First-principles data

## LiIrIn2 in Fm-3m
r2SCAN + Boltzmann transport with electron-phonon scattering results
remark: this method missed its lab check
phonon-limited electrical resistivity at 295 K: 8.98 uOhm cm
electron mean free path at 295 K, ρλ/ρph: 10.9 nm

## low-density a-InGaZnO₄ model with ρ = 5.24 g·cm⁻³, O atom (neighbours In at 2.06 Å (which has 5 O), In at 2.06 Å (6 O), In at 2.14 Å (5 O), In at 2.64 Å (6 O)), pristine structure from quench run 3, 1 eV line broadening, absolute energy scale set by the measured peak of ZnO
LAK with a full core hole on r2SCAN geometries results
remark: such values missed their lab check; a learned potential made the glass
O K-edge absorption onset at a cross section of 0.25 Mb: 531.45 eV
E_centroid (O K-edge XAS, 528–548 eV): 538.36 eV
photon energy of the 1st of 3 absorption maxima at the oxygen K edge: 532.8 eV
photon energy of O K-edge absorption peak 2 of 3: 539.0 eV
E_peak (O K-edge absorption, peak 3 of 3): 544.3 eV

## O⁺ fragment ion production via e⁻ + InOCl → InCl + O⁺ + 2e⁻ in the gas phase
B2GP-PLYP-D3(BJ)//ωB97X-D3(BJ) results
remark: not checked against measurements
thermochemical reaction threshold ΔE(0 K): 15.83 eV

## clean Ru(0001) surface, reaction RuO4 → RuO3* + O* at a full inhibitor layer of methanethiol (bound by MeSH → CH3S* + ½ H2; 6.3 per nm²), less one molecule per cell,, surface cell area 1.57 nm², p = 10 Pa
transition-state theory on optB88-vdW//r2SCAN+rVV10 results
remark: not checked against measurements; from a constrained structure, not a true saddle; its electronic state is in doubt; the inhibitors move aside, over an unknown barrier; with estimated vibrations
log10 of the reverse rate constant in s⁻¹ at 250 °C: 2.6

## gaseous W(CO)5(PMe3)
PBE0-D3(BJ) results
permanent electric dipole moment: 5.88 D
HOMO energy level: -6.38 eV
calculated HOMO-LUMO separation: 4.94 eV
zero-point energy (ZPE): 411.4 kJ mol⁻¹
standard molar entropy at 298 K: 599 J/(mol K)
harmonic IR peak position of the most intense band: 2045 cm-1

## loss of one F atom from adsorbed SiF₂I to the Ni/Si-terminated NiSi(111) surface, leaving SiFI* and F*
r2SCAN+rVV10//rev-vdW-DF2 results
remark: not checked against measurements; the surface itself rearranges; an adsorbate has partly split
reaction energy with each species adsorbed separately: -0.70 eV

## free pair of neutral beryllium and yttrium atoms, lowest electronic state found, relative to the separated-atom limit
scalar-relativistic r2SCAN results
remark: not checked against measurements
V(r = 1.4 Å): 7.820 eV
V(r = 1.5 Å): 5.560 eV
V(r = 1.6 Å): 3.973 eV
V(r = 1.8 Å): 1.948 eV
V(r = 2 Å): 0.430 eV
V(r = 2.2 Å): -0.443 eV

## gaseous Cr(PF3), name: (trifluorophosphine)chromium
ωB97X-D3(BJ) results
Cr-P internuclear distance: 2.688 Å

## free pair of neutral aluminum and nickel atoms, lowest electronic state found, relative to the separated-atom limit
scalar-relativistic ωB97M-V results
remark: not checked against measurements
V(r = 1.1 Å): 31.64 eV
V(r = 1.2 Å): 19.33 eV
V(r = 1.3 Å): 11.71 eV
V(r = 1.4 Å): 6.840 eV
V(r = 1.5 Å): 3.666 eV
V(r = 1.6 Å): 1.593 eV

## baddeleyite-type HfO₂, F_O-Hᵢ complex, minimum-energy configuration at every charge state
r2SCAN results
remark: the pair may not be bound; not checked against measurements
lowest principal value of the elastic dipole tensor for q = +2, EF = E_VBM (positive = expansive): -4.8 eV
middle principal elastic dipole moment at charge +2, Fermi level at VBM (sign convention: positive expands the crystal): 1.7 eV
elastic dipole tensor, max. principal value (q = +2, EF at VBM, > 0 for expansion): 9.0 eV

## protonic defect bonded to O at the (010) 180° domain wall of ferroelectric orthorhombic ZrO₂ (space group Pca2₁), unflipped tetragonal distortion, zero polar-layer shift across the wall, q = +1, defect at x = 0.25, y = 0.75, z = 0.25 of the nonpolar parent cell, 3-fold O site, areal density 1/(54 Å²) on the wall
PBEsol on r2SCAN+rVV10 geometries results
remark: not checked against measurements; the proton changes its anion as the wall passes; the wall slides freely from some places; a lower form on the path isn't counted; uncorrected for its images' field, which can attract the wall
defect–wall interaction energy, with attraction counted as positive: -0.008 eV

## PSG with a cation fraction P/(P + Si) of 1/9 (model Si₃₂P₄O₇₄), reaction P-O + H2 → P-H + H-O of one molecule with one P-O bond, attack on P with 4 O ligands, at one bond of length 1.58 Å selected for a low TS, leaving O attached to 1 P and 1 Si at 143° relative to the bond
r2SCAN+rVV10 results
remark: the glass is a bond-switching model
zero-point energy correction to the pre-reaction complex energy (relative to the free gas and the empty glass): 0.09 eV
ZPE(products) − ZPE(free reactant molecule) − ZPE(empty glass): 0.28 eV

## bare Si(100), with buckled dimers (p(2×2)), O atom (in CHO2; bonded to C, and to Si of the surface) of reacted HCOOH (split into CHO2 (on Si) and H (on Si)), coverage 0.85 per nm²
HSE06 ΔSCF on r2SCAN+rVV10 geometries results
remark: other products may be lower
O 1s binding energy (referenced to the vacuum level of the adsorbate-free surface, calibrated to one measured line): 537.65 eV

## Al in Fm3̄m, #225, freestanding nanowire (growth direction [111], diameter 1.27 nm), 55 atoms per unit cell, T = 300 K, transport along the wire axis
PBEsol on rescaled r2SCAN geometries results
remark: not checked against measurements
Sharvin conductance at a Fermi-level offset of -0.2 eV: 11.5 G₀
Sharvin conductance at a Fermi-level offset of -0.1 eV: 11.4 G₀
Sharvin conductance at a Fermi-level offset of +0.1 eV: 11.7 G₀
Sharvin conductance at a Fermi-level offset of +0.2 eV: 14.4 G₀

## Rh in Fm-3m, interstitial O
RPBE + defect scattering theory results
Δρ0/c in the dilute limit: 3.54 μΩ cm per at.%

## gaseous CFClBr⁺, singlet, cation of: bromochlorofluoromethyl radical
ωB97X-D3(BJ) results
C-F internuclear distance: 1.267 Å
C-Cl internuclear distance: 1.628 Å
C-Br internuclear distance: 1.788 Å
angle between the C–Br and C–Cl bonds: 124 deg
angle between the C–Br and C–F bonds: 118 deg
angle between the C–Cl and C–F bonds: 118 deg

## Mo bicrystal (bcc) with O interstitial at its asymmetric Σ27 (1 4̄ 1)/(1̄1 4̄ 5) boundary, 35.4°, site 64 of 87, sorted from most to least stable with an ML potential, 0.79 solute atoms nm⁻²
r2SCAN results
remark: not checked against measurements; the solute changed the boundary's structure
impurity segregation energy from the most stable site in the molybdenum bulk (negative if the impurity is bound): -1.26 eV

## AuCd-type MoPt, (110) single crystal, transport along [001], fully diffuse surface scattering (p = 0)
r2SCAN + a Boltzmann size-effect model results
remark: not checked against measurements; its bulk resistivity comes from a calculation that missed its lab check
295 K resistivity of a 5 nm-thick film: 53.5 uOhm cm
295 K resistivity of a 10 nm-thick film: 43.2 uOhm cm
295 K resistivity of a 20 nm-thick film: 37.8 uOhm cm

## an isolated pair of neutral He and Hf atoms, lowest electronic state found
scalar-relativistic r2SCAN results
energy of the next electron configuration found above the lowest at 0.1 Å separation: 0.62 eV
energy of the next electron configuration found above the lowest at 0.125 Å separation: 0.53 eV
energy of the next electron configuration found above the lowest at 0.15 Å separation: 0.35 eV
energy of the next electron configuration found above the lowest at 0.25 Å separation: 0.17 eV
energy of the next electron configuration found above the lowest at 0.3 Å separation: 0.33 eV
energy of the next electron configuration found above the lowest at 0.35 Å separation: 0.58 eV

## gaseous IrCl(OH), name: chloro(hydroxo)iridium
binary-encounter-Bethe (BEB) theory on Hartree-Fock orbitals with an ωB97M-V threshold results
remark: not checked against measurements; its ionization threshold is unsure; Hartree-Fock's electronic state may differ from DFT's
maximum total electron ionization cross section σ_max: 9.62 Å²
electron energy at the ionization cross section maximum: 81 eV

## O vacancy decorated with NH near the interface of amorphous Al₂O₃ on amorphous InGaZnO₄, a-Al₂O₃ side of interface 2, d = 0.4 Å
HSE06 results
remark: one site in one model; a metastable level; the passivant doesn't stay bonded at the defect; includes a wider rearrangement of the stack; an unsure charge correction; this method missed its lab check
(+3/+2) charge transition level above the a-InGaZnO₄ VBM: 2.57 eV

## V_O near the Al₂O₃/Al₀.₂₅Ga₀.₇₅N(0001) interface, 0.8 Å into the amorphous Al2O3 from interface 1, the Ga face, (0001), of Al0.25Ga0.75N against Al2O3, total charge +2, reaction: H in the O vacancy + H on a nearby anion → the vacancy + H2
r2SCAN results
remark: one path at one site in one model; not checked against measurements
barrier for the forward reaction: 1.10 eV
ETS − EFS: 0.11 eV
energy difference between final and initial states, E_f − Ei: 0.99 eV

## a 3-layer stack of WSe2 in AbA BcB AbA stacking, sites lettered from the bottom, anions in capitals, in an applied vertical field D/ε0, positive upward, atoms held fixed
r2SCAN+rVV10 results
remark: not checked against measurements
out-of-plane electronic polarisability per unit area over ε_0 (gradient of the potential step against field): 16.66 Å

## Mn(CO)₄⁻ formation through loss of neutral CO in DEA to gaseous Mn(CO)₅
PBE0-D3(BJ)//ωB97X-D3(BJ) results
remark: not checked against measurements
thermochemical reaction threshold ΔE(0 K): -0.31 eV